Simulation summary

According to r2SCAN meta-GGA, Sn2Ag2Mg2Ca (01-12) (space group R-3m) (outermost layer half a layer of Ca, subsurface Ag) has a half the trace of the surface stress tensor (tensile positive) of -0.2 N/m.